DFT results

Crystal & Space group & Case & Functional & Quadrupolar splitting for Ir [mm/s] & Ir-site Vzz [×10²¹ V/m²] & EFG asymmetry parameter η at the Ir site \\
\hline
BaFeIrAs2 & I-4m2, tetragonal & 193Ir Mössbauer spectroscopy & r²SCAN & 1.25 & 8.08 & 0.07 \\